Calculated properties

Calculations on an isolated Zn adatom on Cu(100) with r²SCAN+rVV10 yield a shortest adatom–Cu bond length at the saddle point of the hop with the lowest activation energy of 2.38 angstrom, a perpendicular height at the transition state for the most favourable hop, referenced to the clean surface's highest atom of 2.01 angstrom, a Bader charge at the transition state for the most favourable hop of 0.13 e and an abs(ms) of the adatom from Hirshfeld partitioning, saddle point of the lowest-barrier hop of 0.00 μB.